Calculated properties

When γ-molybdenum monocarbide in P$\bar{6}$m2 is calculated with DFT-PBEsol, the theoretical density is 8.825 g/cm3, the mean nearest-neighbor separation is 2.181 angstrom, the a-axis lattice constant is 2.891 angstrom, the length of lattice vector c is 2.806 angstrom and the mean bond length between the C site and its 6 nearest neighbours is 2.181 angstrom. As measured, it has a density of 8.7 g/cm³ (γ, hexagonal) and a = 2.9, c = 2.81 Å (simple hexagonal).
We ran DFT-PBEsol on tetragonal barium tungstate and found that its theoretical density is 6.481 g/cm3, its mean nearest-neighbor separation is 1.948 angstrom, its a-axis lattice constant is 5.614 angstrom, its length of lattice vector c is 12.53 angstrom and its mean bond length at the W site for 4-fold coordination is 1.796 angstrom. Experiment gives it a density of 6.4 g/cm³ (tetragonal) and a = 5.6, c = 12.639 Å (H0_4 type, tetragonal, X-ray diffraction).
When HfNbN$_{2}$ in P$\bar{6}$m2 is calculated with DFT-PBEsol, the theoretical density is 11.17 g/cm3, the mean nearest-neighbor separation is 2.232 angstrom, the a-axis lattice constant is 2.994 angstrom, the length of lattice vector c is 5.736 angstrom and the mean bond length between the Nb site and its 6 nearest neighbours is 2.218 angstrom.
When WC-type hafnium monosulfide is calculated with DFT-PBEsol, the theoretical density is 10.54 g/cm3, the mean nearest-neighbor separation is 2.579 angstrom, the a-axis lattice constant is 3.354 angstrom, the length of lattice vector c is 3.406 angstrom and the mean bond length between the Hf site and its 6 nearest neighbours is 2.579 angstrom. Experiment gives HfS (P-6m2) a = 3.375, c = 3.435 Å (hexagonal).